## Nd2HfN3 (neodymium hafnium nitride) in P-3m1, (10-12)-oriented surface
r2SCAN meta-GGA results
remark: on (10−12), N next to Hf, H to Hf and N
kinetic barrier to dissociation of surface-bound NH3 with the r2SCAN meta-GGA: 0.39 eV
transition-state (TS) energy for NH3 splitting at the r2SCAN level: -0.37 eV

## Ca6PbSiO2 (110) surface in Fm-3m
r2SCAN meta-GGA results
remark: on (110), N next to Ca, H to Ca and O
kinetic barrier to dissociation of surface-bound NH3 with the r2SCAN meta-GGA: 0.37 eV
transition-state (TS) energy for NH3 splitting at the r2SCAN level: -0.41 eV

## La8SiTe4S3 (01-12) surface in R-3m
r2SCAN meta-GGA results
remark: on the La4SiTe2S side of (01−12), N next to La, H to La and Si
kinetic barrier to dissociation of surface-bound NH3 with the r2SCAN meta-GGA: 0.90 eV
r²SCAN barrier height Eb for dissociative chemisorption of gaseous NH3: 0.09 eV
EFS(NH3 dissociation, adjacent fragments, r²SCAN): -1.11 eV
transition-state (TS) energy for NH3 splitting at the r2SCAN level: 0.09 eV

## YNi4Si (yttrium nickel silicide) in Cmmm, (110)-oriented surface
r2SCAN meta-GGA results
remark: on the YNi side of (110), nearest to Ni
kinetic barrier to dissociation of surface-bound NH3 with the r2SCAN meta-GGA: 0.59 eV
transition-state (TS) energy for NH3 splitting at the r2SCAN level: -0.35 eV
EFS(NH3 dissociation, adjacent fragments, r²SCAN): -2.51 eV